With r2SCAN-L, we obtain for PtSi (space group Pnma) (cell parameters taken from PuSi) a density of states within about 0.4 eV of the Fermi level of 0.435 states/eV per atom.